Calculated properties

monoclinic bismuth manganite (C2/c, no. 15)
functional: r2SCAN+U fit to orders, mean field
mean-field T_C from exchange constants fitted to the energies of magnetic configurations: 405 K

MnAs2O5 (P1), transition: Curie
functional: r2SCAN+U fit to orders, mean field
mean-field T_C from exchange constants fitted to the energies of magnetic configurations: 230 K

ZnFe5O8 (F-43m, no. 216), transition: Curie
functional: r2SCAN+U fit to orders, mean field
mean-field T_C from exchange constants fitted to the energies of magnetic configurations: 288 K

LiVOF3 (P21, no. 4)
functional: r2SCAN+U fit to orders, mean field
mean-field T_C from exchange constants fitted to the energies of magnetic configurations: 170 K

MnCrTe2I (Pnma), transition: Curie
functional: r2SCAN fit to orders, mean field
mean-field T_C from exchange constants fitted to the energies of magnetic configurations: 496 K

ilmenite-type NiMnO3 (R-3, no. 148), transition: Curie
functional: r2SCAN+rVV10 fit to orders, mean field
mean-field T_C from exchange constants fitted to the energies of magnetic configurations: 532 K

K3Cr4F12 (P1, no. 1), transition: Curie
functional: r2SCAN+U fit to orders, mean field
mean-field T_C from exchange constants fitted to the energies of magnetic configurations: 404 K

RbCo(SeO4)2 (P-3)
functional: r2SCAN+U fit to orders, mean field
mean-field T_C from exchange constants fitted to the energies of magnetic configurations: 18 K

VOF (P41212)
functional: r2SCAN+U fit to orders, mean field
mean-field T_C from exchange constants fitted to the energies of magnetic configurations: 225 K

Cr2V3Se6 (R3, no. 146), transition: Curie
functional: r2SCAN fit to orders, mean field
mean-field T_C from exchange constants fitted to the energies of magnetic configurations: 703 K

KV4O8 (C2/m), transition: Curie
functional: r2SCAN+U fit to orders
mean-field T_C from exchange constants fitted to the energies of magnetic configurations: 224 K
paramagnetic Curie temperature θ_p by total-energy mapping of magnetic orders: 192 K
spin-wave bandwidth from exchange constants fitted to magnetic orderings: 179 meV
spin-wave stiffness constant from a fit to the energies of magnetic configurations: 94 meV Å²
measured: KV4O8 (I4/m): Curie-Weiss temperature -290 K (metallic state)

LuMgV2O6 (P1)
functional: r2SCAN+U fit to orders, mean field
mean-field T_C from exchange constants fitted to the energies of magnetic configurations: 161 K

cubic potassium hexafluorochromate(IV)
functional: r2SCAN+U fit to orders, mean field
mean-field T_C from exchange constants fitted to the energies of magnetic configurations: 1 K

Ba3Fe2O7 (Ccce, no. 68)
functional: r2SCAN+U fit to orders, mean field
mean-field T_C from exchange constants fitted to the energies of magnetic configurations: 518 K

Cs3CoFe3O8 (P1, no. 1), transition: Curie
functional: r2SCAN+U fit to orders, mean field
mean-field T_C from exchange constants fitted to the energies of magnetic configurations: 1950 K

KNiCrF6 (F-43m)
functional: r2SCAN+U fit to orders, mean field
mean-field T_C from exchange constants fitted to the energies of magnetic configurations: 141 K

Ni3Fe2GeO8 (R-3m, no. 166), transition: Curie
functional: r2SCAN fit to orders
mean-field T_C from exchange constants fitted to the energies of magnetic configurations: 694 K

MnFeO4 (I41md), transition: Curie
functional: r2SCAN+U fit to orders, mean field
mean-field T_C from exchange constants fitted to the energies of magnetic configurations: 665 K

CrVF6 (R-3), transition: Curie
functional: r2SCAN+rVV10 fit to orders, mean field
mean-field T_C from exchange constants fitted to the energies of magnetic configurations: 62 K

Fe3CrO6 (R-3), transition: Curie
functional: r2SCAN+U fit to orders, mean field
mean-field T_C from exchange constants fitted to the energies of magnetic configurations: 886 K

CoCrO3 (R3c, no. 161), transition: Curie
functional: r2SCAN+rVV10 fit to orders, mean field
mean-field T_C from exchange constants fitted to the energies of magnetic configurations: 171 K

GaCrSe3 (P-3m1, no. 164)
functional: r2SCAN+rVV10 fit to orders, mean field
mean-field T_C from exchange constants fitted to the energies of magnetic configurations: 504 K

RbPdCrF6 (F-43m, no. 216), transition: Curie
functional: r2SCAN fit to orders, mean field
mean-field T_C from exchange constants fitted to the energies of magnetic configurations: 225 K

VOF2 (Cc)
functional: r2SCAN+U fit to orders, mean field
mean-field T_C from exchange constants fitted to the energies of magnetic configurations: 198 K

TiVF6 (P21/c, no. 14)
functional: r2SCAN+U fit to orders, mean field
mean-field T_C from exchange constants fitted to the energies of magnetic configurations: 74 K

RbMnCl4 (R-3, no. 148), transition: Curie
functional: r2SCAN+U+rVV10 fit to orders
mean-field T_C from exchange constants fitted to the energies of magnetic configurations: 471 K
paramagnetic Curie temperature θ_p by total-energy mapping of magnetic orders: 471 K
spin-wave bandwidth from exchange constants fitted to magnetic orderings: 115 meV
spin-wave stiffness constant from a fit to the energies of magnetic configurations: 262 meV Å²

NiP3O9 (P1)
functional: r2SCAN fit to orders, mean field
mean-field T_C from exchange constants fitted to the energies of magnetic configurations: 13 K

Cs3Co2O5 (Pm), transition: Curie
functional: r2SCAN+U fit to orders
mean-field T_C from exchange constants fitted to the energies of magnetic configurations: 1037 K
paramagnetic Curie temperature θ_p by total-energy mapping of magnetic orders: -1102 K
spin-wave bandwidth from exchange constants fitted to magnetic orderings: 132 meV

MnVO3 (Cmcm, no. 63), transition: Curie
functional: r2SCAN+U fit to orders, mean field
mean-field T_C from exchange constants fitted to the energies of magnetic configurations: 155 K

α-VO(SO4) (P4/n)
functional: r2SCAN+U+rVV10 fit to orders, mean field
mean-field T_C from exchange constants fitted to the energies of magnetic configurations: 8 K

Ac2CoMnO6 (C2/m, no. 12), transition: Curie
functional: r2SCAN+U fit to orders, mean field
mean-field T_C from exchange constants fitted to the energies of magnetic configurations: 473 K

Ra3Fe2O7 (Ccce, no. 68)
functional: r2SCAN+U fit to orders, mean field
mean-field T_C from exchange constants fitted to the energies of magnetic configurations: 341 K